{"formula": "MgCoRh₂", "sg": "Fm3̄m", "xc": "DFT-r2SCAN", "heat of formation [eV/atom]": -0.2}